First-principles data

Bi3O2SCl3 (P4mm) by r²SCAN+rVV10 → electron effective mass for density of states calculations 1.04 m0, m*e along the lightest axis 0.19 m0, maximum directional electron effective mass 40.18 m0, splitting between the lowest and next conduction bands at the conduction band minimum 0.38 eV, m*_DOS,h 0.94 m0, hole effective mass in the lightest direction 0.13 m0
SrHgO2 (R-3m) by r²SCAN+rVV10 → electron effective mass for density of states calculations 0.67 m0, m*e along the lightest axis 0.36 m0, maximum directional electron effective mass 0.95 m0, splitting between the lowest and next conduction bands at the conduction band minimum 3.86 eV, m*_DOS,h 3.37 m0, hole effective mass in the lightest direction 0.90 m0